(100)-oriented orthorhombic S4 Sn1 Sr2 surface in Ama2, slab: large; the study of adsorption in HSE06 (starting from r2SCAN+rVV10's structures); H adsorption energy (HSE06) 0.91 eV